{"formula": "amorphous InGaZnO4 (cooled at 270 K/ps)", "case": "O atom (bonded to 2 In and 1 Zn; 3.22 Å from the defect) at interstitial H (charge -1; as H on metal; nearest metals In at 1.8 Å, Zn at 2.0 Å, Zn at 2.5 Å, Ga at 3.2 Å and Zn at 3.2 Å)", "xc": "DFT (r2SCAN)", "remark": "such values missed their lab check; a learned potential made the glass; usually not the lowest form at this charge; includes a lasting rearrangement of the glass", "C_Q(¹⁷O) [MHz]": 4.49, "quadrupolar asymmetry parameter η_Q": 0.65}